Computed values

We ran PBEsol+DMFT on AgNi₂IO₆ (R3, #146) (remark: not the ground state) and found that its highest long-lived on-site d-electron moment in the paramagnetic (PM) phase is 1.885 μB and its highest instantaneous on-site magnetic moment of the d electrons is 1.924 μB.
We ran PBEsol+DMFT on TiPtPb (F-43m, #216) and found that its highest long-lived on-site d-electron moment in the paramagnetic (PM) phase is 0.000 μB and its highest instantaneous on-site magnetic moment of the d electrons is 1.608 μB.
We ran PBEsol+DMFT on CaMnPH (P6₃mc, #186) (at the lattice parameters of CaZnPH) and found that its highest long-lived on-site d-electron moment in the paramagnetic (PM) phase is 3.637 μB and its highest instantaneous on-site magnetic moment of the d electrons is 3.769 μB.
When KTlMnSnI₆ (R3, #146) is calculated with PBEsol+DMFT, the highest long-lived on-site d-electron moment in the paramagnetic (PM) phase is 4.862 μB and the highest instantaneous on-site magnetic moment of the d electrons is 4.877 μB.
We ran PBEsol+DMFT on 1T-NbS2 (P-3m1) (-1.5% uniaxial strain along [0001]) and found that its highest long-lived on-site d-electron moment in the paramagnetic (PM) phase is 0.148 μB, its highest instantaneous on-site magnetic moment of the d electrons is 1.675 μB and its mass enhancement factor is 1.115.
We ran PBEsol+DMFT on Ti4FeAl5 (P4/mmm) and found that its highest long-lived on-site d-electron moment in the paramagnetic (PM) phase is 0.337 μB, its highest instantaneous on-site magnetic moment of the d electrons is 1.669 μB and its mass enhancement factor is 1.342.
We ran PBEsol+DMFT on A15 V₃Au (Pm-3n, #223) (ε_biax = -0.75% in the (111) plane) and found that its highest long-lived on-site d-electron moment in the paramagnetic (PM) phase is 0.522 μB, its highest instantaneous on-site magnetic moment of the d electrons is 1.990 μB and its mass enhancement factor is 1.516.
We ran PBEsol+DMFT on NiGeO₃ (R-3, #148) and found that its highest long-lived on-site d-electron moment in the paramagnetic (PM) phase is 1.886 μB and its highest instantaneous on-site magnetic moment of the d electrons is 1.917 μB.
When Fe₂Ru₄InGa (P4/mmm, #123) is calculated with PBEsol+DMFT, the highest long-lived on-site d-electron moment in the paramagnetic (PM) phase is 2.696 μB and the highest instantaneous on-site magnetic moment of the d electrons is 2.896 μB.
We ran PBEsol+DMFT on Hf₄Ti₂SiGe₃ (Amm2, #38) ([100] axis strained uniaxially by -1.2%) and found that its highest long-lived on-site d-electron moment in the paramagnetic (PM) phase is 0.337 μB, its highest instantaneous on-site magnetic moment of the d electrons is 1.647 μB and its mass enhancement factor is 1.171.
When HfZrTi₂C₂N₂ (C2/m, #12) is calculated with PBEsol+DMFT, the highest long-lived on-site d-electron moment in the paramagnetic (PM) phase is 0.192 μB, the highest instantaneous on-site magnetic moment of the d electrons is 1.474 μB and the mass enhancement factor is 1.155.
When molybdenum mononitride (Pnma, #62) is calculated with PBEsol+DMFT, the highest long-lived on-site d-electron moment in the paramagnetic (PM) phase is 0.092 μB, the highest instantaneous on-site magnetic moment of the d electrons is 1.654 μB and the mass enhancement factor is 1.121.